Crystal; Symmetry; System; Method; Computed band gap [eV]
(1 1 0)-oriented O5 Ru1 W1 surface; Pmma, no. 51; 4.0 Å thick; HSE03+SOC; 0.00